{"compound": "SiO2(101) (α-cristobalite, 4.9 single silanols/nm²)", "system": "band of the rock of CH2 bonded to two C (mixed with the bend of CH bonded to two C and Ir; the higher in wavenumber of 2 such; one mode per cell) at the reacting site after the step O-H* + Ir(MeCp)(chd) → O-Ir(chd)* + MeCpH (chd = 1,3-cyclohexadiene), cell area 1.6 nm²", "method": "r2SCAN+rVV10", "remark": "the product may have lower forms", "weight of the assigned motion in the band [%]": 38}
{"compound": "aminated m-HfO2(001) carrying 3.8 μ2-NH2 and 3.8 μ2-OH per nm²", "system": "band of the bend of NH bonded to three Hf (mixed with the twist of NH2 bonded to two Hf; bend of OH bonded to three Hf; the lower in wavenumber of 2 such; 2 modes per cell) at the reacting site after the step N-H* + HfCl4 → N-HfCl3* + HCl, cell area 1.1 nm²", "method": "r2SCAN+rVV10", "remark": "the product may have lower forms", "weight of the assigned motion in the band [%]": 43}
{"compound": "Si(100)-(2×1), with one H on each dimer atom", "system": "band of the bend of CH bonded to two C and Si (mixed with the bend of CH bonded to two C; C-C stretch of CH bonded to two C; the highest in wavenumber of 3 such; one mode per cell) at the reacting site after the step Si-H* + CoCp2 → Si-C5H5* + CoH(C5H5), 1.2 nm² cell", "method": "r2SCAN+rVV10", "remark": "the product may have lower forms", "weight of the assigned motion in the band [%]": 46}
{"compound": "(0001)-oriented α-Al2O3 with a bare surface", "system": "band of the symmetric Mo-F stretch of F bonded to Mo (mixed with the Al-O stretch of O bonded to three Al and Mo; one mode per cell) at the reacting site after the step MoF6 → MoF5* + F*, cell area 1.4 nm²", "method": "r2SCAN+rVV10", "remark": "the product may have lower forms; less sure, as it couples to atoms that were held", "weight of the assigned motion in the band [%]": 46}